DFT results

HSE06 on r2SCAN geometries predicts that a Zn atom (bonded to 5 O; 3.68 Å from the defect) at an O vacancy (charge +2; the missing O was bonded to 2 In and 2 Ga; nearest metals Ga at 2.2 Å, In at 2.3 Å, Ga at 2.3 Å, In at 2.7 Å and Zn at 3.0 Å) in non-crystalline InGaZnO4 (remark: such values missed their lab check; a learned potential made the glass; includes a lasting rearrangement of the glass) has a ⁶⁷Zn C_Q of 21.3 MHz.